DFT results

Compound & Case & Theory & Remark & Result \\
\hline
adsorbate-free Si(100) with buckled Si-Si dimers in a p(2×2) arrangement & N atom (in C2H6N; bonded to 2 C, and to Si of the surface) of reacted Ta(NMe2)5 (split into C6H18N3Ta (on Si) and 2 × C2H6N (on Si)), coverage = 0.85/nm2 & PBEsol ΔSCF on r2SCAN+rVV10 geometries & not checked against measurements; other products may be lower & core-level N 1s binding-energy shift (relative to N bonded to 2 C and Ta in gaseous Ta(NMe2)5, the mean over its unlike such atoms) 0.46 eV \\
gas-phase dissociative electron attachment e⁻ + Co(MeCp)H → CoH⁻ + MeCp & - & B2GP-PLYP-D3(BJ)//ωB97X-D3(BJ) & not checked against measurements; a ground state's spin is unsure & thermodynamic threshold energy at 0 K 2.97 eV \\
amorphous Cu50Ta50 with one Ta atom replaced by W & mean of the per-site values & PBEsol on r2SCAN geometries & not checked against measurements; a learned potential made the glass; only 2 sites gave a value & site-substitution energy against elemental bulk W and Ta 0.29 eV \\
polar Pca2_1 Hf0.5Zr0.5O2(001) slab between the (110) faces of two tungsten electrodes shorted together & 8 cation planes thick, ordered alloy, bcc W strained to fit the film, abrupt single-domain model, polarization counted from cubic fluorite, with 1/2 O added and 1/2 H added for each outermost cation at its top interface, polarized toward the top interface & TASK on r2SCAN+rVV10 geometries & the same calculation in HSE06 missed its lab check & electron Schottky barrier height with polarization pointing away from the interface 1.87 eV; n-type SBH (polarization into the interface) 1.96 eV; p-type SBH (polarization away from the interface) 3.48 eV; p-type Schottky barrier with polarisation pointing towards the interface 3.38 eV \\
amorphous In-Ga-Zn oxide (In:Ga:Zn = 5:1:3) & Zn atom (neighbours O at 1.93, 1.94 and 2.02 Å; H at 1.65 Å; nearest metal Zn at 2.99 Å; 1.65 Å from the defect) at an O vacancy holding one H (charge -1; as H on metal; the missing O was bonded to 1 Ga and 2 Zn; nearest metals Zn at 2.0 Å, Zn at 2.0 Å, Ga at 2.1 Å, In at 2.6 Å and Ga at 3.3 Å) & LAK ΔSCF on r2SCAN geometries & not checked against measurements; a learned potential made the glass; metals trap two of the electrons, and in HSE06 such forms are almost never as stable as charge +1; without the cell's charged background, about 0.2 eV higher per unit of positive charge & Zn 2p core-level binding energy shift relative to the Zn average in the defect-free film 0.13 eV \\
saddle point for O migration into the Ir(111) surface & the most weakly bound atom of an adsorbed layer of 5.2 O atoms/nm² (3 per cell), with the others left on the surface, between its most stable site up to 2.15 Å deep and that 2.15 to 4.3 Å deep & rev-vdW-DF2 & - & signed vertical distance of O above the clean slab's top atoms -2.53 Å; shortest O–Ir distance 1.95 Å; nearest-neighbor O–O distance between this atom and the rest of the layer 4.68 Å; Bader charge on O -0.80 e \\
a single Ru adatom on one layer of pseudomorphic Mo on Ta(110) & - & r2SCAN+rVV10 & the added element's arrangement is assumed & energy change on exchange with a surface atom -0.050 eV \\
SiBr4 adsorbed on fluorinated α-Al2O3(0001), with 15.3 bridging F per nm² & coverage 0.73 per nm², intact & r2SCAN+rVV10 & - & total Bader charge summed over the adsorbate atoms, net of nuclear charge 0.03 e; vacuum level shift upon adsorption 0.01 eV \\